Computed values

crystal & space group & case & functional & remark & calculated energy band gap [eV] & measured \\
\hline
NaNbO3 (sodium niobate) & - & (10-11)-oriented film, thickness of about 9 Å, with substitution of the outermost O by Se & HSE06@PBE & - & 3.80 & - \\
triclinic Si2AsP3O14 & P1, no. 1 & - & hybrid DFT (HSE06) & - & 5.83 & - \\
monoclinic GaPN2O & Cm, no. 8 & - & HSE06@PBE & - & 5.58 & - \\
monoclinic SnPbI4 & P2/m, no. 10 & 2D slab, 1L nanosheet & HSE06@PBE & - & 2.82 & - \\
monoclinic AlGaInYN4 & Cm, no. 8 & - & DFT-PBEsol & - & 1.20 & - \\
monoclinic AlInGaN3 & C2/m, no. 12 & (1 0 0)-oriented surface, 7.5 Å slab & DFT-PBEsol & doubtful: the gap is so narrow that the bands may be crossed or inverted & 0.07 & - \\
2H-tin disulfide & - & 2D slab, 2-layer & PBE+D3(BJ) & - & 1.53 & SnS2 (P-3m1): band gap 2.27 eV (monolayer) \\
orthorhombic Zr2HfGeO8 & Pmmm, no. 47 & - & HSE06@PBE & - & 3.20 & - \\